Calculated properties

cyclic C(CHCH3)CHCHCHCHCH adsorbed on the Mo(110) surface / rev-vdW-DF2 (remark: this method missed its lab check) / reaction energy of formation from gaseous CH4 and gaseous H2: 4.85 eV
InGaZnO4 with an amorphous structure, Ga atom (bonded to 5 O; 3.63 Å from the defect) at interstitial H (charge -1; as a hydroxyl; nearest metals Ga at 2.4 Å, In at 2.6 Å, Ga at 2.7 Å, Zn at 2.8 Å and In at 3.3 Å) / LAK on r2SCAN geometries (remark: such values missed their lab check; a learned potential made the glass; it may ionize in a larger cell; metals trap two of the electrons, and in HSE06 such forms are almost never as stable as charge +1) / ⁷¹Ga quadrupolar coupling constant C_Q: 18.1 MHz
non-crystalline SiO2 with 4.1 surface OH groups per square nanometer, bis(ethylcyclopentadienyl)ruthenium adsorbed on a full inhibitor layer of trimethoxy(phenyl)silane (bound by SiPh(OMe)3 + H* → SiC8H11O2* + CH4O; 2.1 per nm²), 1.45 nm² cell / transition-state theory on ωB97M-V//r2SCAN+rVV10 (remark: not checked against measurements; one patch of a glass that a learned potential made; the slab has a lower form; with estimated vibrations) / activation energy of non-dissociative desorption at 250 °C (Arrhenius): 0.76 eV / log10 of the rate coefficient for molecular desorption in s⁻¹ at 150 °C: 9.1 / log10 of the rate coefficient for molecular desorption in s⁻¹ at 250 °C: 10.9 / log10 of the rate coefficient for molecular desorption in s⁻¹ at 350 °C: 12.1
hexagonal tantalum diboride (space group P6/mmm, No. 191) / r2SCAN / ⟨q_Bader⟩ (Ta): 1.52 e / ⟨q_Bader⟩ (B): -0.76 e
H-covered Si(001)-2×1, loss peak (mostly the Si-H stretch of SiH2 bonded to two Si) in the infrared difference spectrum (after less before, reacting groups only, field normal to the surface, 20 cm-1 line width) of the step H* + H* → H2(g) (with one atom from each of two neighbouring top atoms that aren't dimerised (SiH-H and GeH-H); each site atom also has an outer H), 2.4 nm² cell / r2SCAN+rVV10 (remark: the product may have lower forms) / vibrational frequency in the harmonic approximation: 2199 cm^-1
the reaction cyclo[CCCH2CH2CH(O)CH]* → CCH2CH2CH(O)CHC* on Ru(0001) / r2SCAN+rVV10//rev-vdW-DF2 (remark: not checked against measurements) / reaction energy E_rxn, non-interacting separate adsorbates: -1.04 eV
(2×2) phase of fcc-site O on Ir(111) at 1/4 ML coverage, N atom (bonded to 2 H and N; donating an H bond to O) of intact adsorbed N2H4, coverage 0.98 per nm² / RPBE ΔSCF on r2SCAN+rVV10 geometries / N 1s core-level binding energy relative to EF (calibrated against one experimental peak): 399.38 eV
antipolar Pbca HfO2 (100) slab in vacuum (6 cation layers), indexed on a 10.0 × 5.2 × 5.0 Å cell, with 2 NH3 taken up on each face per 26 Å² cell / r2SCAN+rVV10 (remark: not checked against measurements) / effective coordination number in cation layer 1 from the surface, averaged over both faces: 6.8 / effective coordination number in cation layer 2 from the surface, averaged over both faces: 6.9 / effective coordination number in cation layer 3 from the surface, averaged over both faces: 6.9
HF* → F* + H* on Al/Rh-terminated RhAl(110) / rev-vdW-DF2 (remark: not checked against measurements) / reaction energy E_rxn, non-interacting separate adsorbates: -1.09 eV
the gas-phase reaction TaI5 + H2O → TaI4(OH) + HI / transition-state theory on ωB97M(2)//PBE0-D3(BJ) (remark: not checked against measurements; the barrier from the reactants' complex may be much higher) / base-10 logarithm of the per-molecule reaction rate in s⁻¹ at 200 °C and p(co-reactant) = 100 Pa: 0.1 / base-10 logarithm of the per-molecule reaction rate in s⁻¹ at 300 °C and p(co-reactant) = 100 Pa: 0.5 / base-10 logarithm of the per-molecule reaction rate in s⁻¹ at 400 °C and p(co-reactant) = 100 Pa: 0.9
β-Si3N4 (space group P63/m), interstitial Au, net spin 1 μB at charge 0 and 0 μB at charge -1 / HSE06 (remark: such values missed their lab check) / energy released on relaxing charge state 0 from the equilibrium geometry of charge state -1 to its own: 0.84 eV / Huang–Rhys factor S for relaxation in charge state 0 from the geometry of charge state -1: 13 / energy of the effective phonon mode at charge 0, 1D configuration coordinate for the 0/-1 transition: 58 meV / energy released on relaxing charge state -1 from the equilibrium geometry of charge state 0 to its own: 0.86 eV / Huang–Rhys factor S for relaxation in charge state -1 from the geometry of charge state 0: 13 / energy of the effective phonon mode at charge -1, 1D configuration coordinate for the 0/-1 transition: 59 meV